Simulation summary

Within DFT (r2SCAN), La2Cu2O5 (110) (Pbam, no. 55) (terminated by a half layer of O, with La beneath, from the bulk band edges) is found to have an ionization potential (IP) of 3.92 eV. A missing oxygen atom (V_O) in Ba3Sc(CO3)F7 (Cmcm, no. 63) (at (x, y, z) = (0.1, 0.59, 0.25), Wyckoff 8g) was studied in DD-RSH-CAM (remark: further charges may be stable), where its (+/2+) charge transition level above the VBM equals 4.63 eV, its (+/2+) charge transition level below the CBM equals 5.82 eV, its (0/+) charge transition level above the VBM equals 5.20 eV, its (0/+) charge transition level below the CBM equals 5.25 eV, its (-/0) charge transition level above the VBM equals 8.73 eV and its (-/0) charge transition level below the CBM equals 1.71 eV. A neutral missing zinc atom (V_Zn) in ordered Mg0.75Zn0.25S (P-43m, no. 215) (Zn-rich limit) was studied in DFT (r2SCAN), where its formation enthalpy equals 5.32 eV. Cl migration by the interstitial mechanism in GeO2 (P42/mnm) (rutile, charge -1) was studied in DFT (r2SCAN) (remark: In r2SCAN a form with the displaced host atom further from the guest, or the host further rearranged, lies up to 0.3 eV below the lowest compact form), where its migration energy along [0 0 1] equals 0.25 eV and its upper-bound estimate of the three-dimensional migration energy barrier equals 0.47 eV. Ce2SiBr2 (R-3m, no. 166) was studied in hybrid DFT (HSE06), where its computed monolayer energy gap equals 0.71 eV. Ga in dilute solid solution in ordered NiGe0.5Si0.5 (P2_1/m, no. 11) was studied in DFT (r2SCAN) (remark: it replaces Si; with a chemical potential of -0.53 eV for the replaced atom), where its solution enthalpy referenced to the pure solute element equals -0.35 eV. A missing oxygen atom (V_O) in Sr2CaWO6 (P2_1/c, no. 14) (Wyckoff 4e, x = 0.27, y = 0.73, z = 0.45) was studied in r2SCAN with HSE06 band edges (remark: further charges may be stable), where its no. of unpaired electrons for defect charge +2 equals 0.00, its no. of unpaired electrons for defect charge +1 equals 1 and its no. of unpaired electrons for defect charge 0 equals 0.00. Within r2SCAN with HSE06 band edges, Li on Sr's site in Sr3CaO4 (Cmmm) (site 2a at 0 0 0) (remark: further charges may be stable) is found to have a ZPL energy for electron capture by the 0 charge state of 3.98 eV, a relaxation energy for electron capture in charge state 0 of 0.87 eV, a mean phonon energy of the q → q − 1 electron-capture transition with q = 0 of 42 meV, a lower bound on the HR factor for electron capture at charge 0 of 20.6, a classical CC-diagram barrier to nonradiative electron trapping by a defect of charge 0 of 2.76 eV and a photoluminescence peak energy for radiative recombination of a conduction-band electron with the defect in charge state 0 of 3.11 eV. Within r2SCAN with HSE06 band edges, a lanthanum dopant on a strontium site (La_Sr) in matlockite-type SrClF (defect formation energy minimized over growth conditions) is found to have a formation energy E_f of the defect with charge +1 for a Fermi level at the top of the valence band of -5.64 eV and a formation energy E_f of the defect with charge -1 for a Fermi level at the top of the valence band of 8.17 eV. YCrTeO6 (P-31c) was studied in r2SCAN+U, where its net magnetic moment μ equals 0.00 Bohr magnetons per atom. Within DFT (r2SCAN), Nb2GaC MAX phase (10-11) (C-terminated, with Ga beneath) is found to have a work function of 4.50 eV. Within r2SCAN with HSE06 band edges, interstitial Al in GaAl4P5 (Imm2) (remark: further charges may be stable) is found to have a ZPL for capture of a valence-band hole (initial charge state +2) of 1.26 eV, a Franck-Condon shift d_FC for capture of a hole by a center of charge +2 of 0.17 eV, a ⟨ħω⟩ (h⁺ capture, initial q = +2) of 48 meV, a S (Huang–Rhys, lower bound) for h⁺ capture at q = +2 of 3.5, a crossing-point barrier for nonradiative multiphonon hole capture by the center in charge state +2 of 1.75 eV and an emission peak energy for radiative hole capture in charge state +2 of 1.09 eV.